Zr7NbO16 [P1] / r²SCAN (remark: the magnetic order is undecided) / largest atomic moment 0.45 μB / magnetisation 0.04 T / lead of parallel spins over the best other order 1 meV per magnetic atom
MoOsZn4 [F-43m] / r²SCAN / largest atomic moment 0.62 μB / magnetisation 0.00 T / size of the spin polarisation at Fermi level 0.00 % / lead of parallel spins over the best other order -6 meV per magnetic atom